Simulation summary

Q: What does PBEsol give for SnPb3Te4 [Pm-3m]?
A: The lowest optical phonon at the zone centre (negative if imaginary) is 14.85 cm⁻¹.

Q: What does LDA give for Si3H [P-3m1]?
A: The lowest optical phonon at the zone centre (negative if imaginary) is 78.23 cm⁻¹.

Task: estimate the SevenNet-l3i5 (machine-learned potential) result for Pb3SnNb2O9 [P-3m1].
Answer: lowest optical phonon at the zone centre (negative if imaginary) -151.6 cm⁻¹

Task: estimate the MACE-MPA-0 (machine-learned potential) result for In6SbAs5 [P3m1].
Answer: lowest optical phonon at the zone centre (negative if imaginary) 23.59 cm⁻¹

Q: What does PBE+D3(BJ) give for 3C-germanium carbide (+3.6% uniaxial strain parallel to [111])?
A: The lowest optical phonon at the zone centre (negative if imaginary) is 609.6 cm⁻¹, the mean electronic relative permittivity is 8.187, the long-wavelength refractive index (mean over directions) is 2.861 and the birefringence (extraordinary less ordinary index) is 0.123.

Q: What does PBEsol give for LiBaP [P-62m] ((0001) biaxial strain, ε = +0.8%)?
A: The lowest optical phonon at the zone centre (negative if imaginary) is 70.73 cm⁻¹.

Task: estimate the PBE result for Ba2CaTeO6 [Fm-3m] (at 3 GPa).
Answer: lowest optical phonon at the zone centre (negative if imaginary) -55.06 cm⁻¹ and mean electronic relative permittivity 3.978

Task: estimate the EAM (force field) result for L12 Fe3Au.
Answer: lowest optical phonon at the zone centre (negative if imaginary) 124.9 cm⁻¹

Q: What does PET-OMAD-S (machine-learned potential) give for YInAlSb3 [I4mm]?
A: The lowest optical phonon at the zone centre (negative if imaginary) is -45.65 cm⁻¹.

Q: What does PBEsol give for InAl3O6 [R3] (+2% biaxial strain in the (0001) plane, other dimensions held)?
A: The lowest optical phonon at the zone centre (negative if imaginary) is 168.2 cm⁻¹, the mean electronic relative permittivity is 3.789, the long-wavelength refractive index (mean over directions) is 1.946 and the birefringence (extraordinary less ordinary index) is -0.036.

Q: What does PBEsol give for TlBiO3 [Pbcm] (fixed TlVO3 cell)?
A: The lowest optical phonon at the zone centre (negative if imaginary) is -169.0 cm⁻¹.

Q: What does PBE give for hexagonal barium titanium oxide?
A: The lowest optical phonon at the zone centre (negative if imaginary) is -161.9 cm⁻¹.

Q: What does GFN1-xTB (tight binding) give for GeSi2 [P-3m1] ((0001) biaxial strain, ε = +1%)?
A: The lowest optical phonon at the zone centre (negative if imaginary) is 61.42 cm⁻¹.

Q: What does LDA give for monoclinic indium(II) selenide [C2/m]?
A: The lowest optical phonon at the zone centre (negative if imaginary) is 48.07 cm⁻¹.

Task: estimate the PBEsol result for a 2D sheet of ordered InSe0.5S0.5.
Answer: lowest optical phonon at the zone centre (negative if imaginary) 36.87 cm⁻¹

Task: estimate the MACE-MPA-0 (machine-learned potential) result for Ba2TiReO6 [Fm-3m].
Answer: lowest optical phonon at the zone centre (negative if imaginary) 115.8 cm⁻¹